| crystal | system | functional | remark | result |
|---|---|---|---|---|
| antimony- and lithium-doped TiO2 anatase (3 Sb and 1 Li in place of titanium in 16 formula units) | lowest-energy configuration found, zero stress, space group C2 | r²SCAN+rVV10 | not checked against measurements | effective coordination number of Sb 6; largest displacement of Sb from its ideal site 0.04 Å; mean bond length of Li 2.071 Å; shortest bond of Li 2.029 Å; effective coordination number of Li 5.7; largest displacement of Li from its ideal site 0.00 Å |
| SiH2I2(ads) → SiH2I(ads) + I(ads) on Si-terminated PtSi(011), axes b < a < c, at an Si precoverage of 15.8 nm⁻² | 1.58 nm² of surface per periodic cell | harmonic transition-state theory on r²SCAN+rVV10//rev-vdW-DF2 | the same calculation in rev-vdW-DF2 missed its lab check on clean surfaces' barriers; the surface itself rearranges; the layer rearranges into a lower form than its reference; the search may have missed a lower arrangement of the layer | log10 of the backward rate constant in s⁻¹ (300 °C, per site at unit coverages) -0.9 |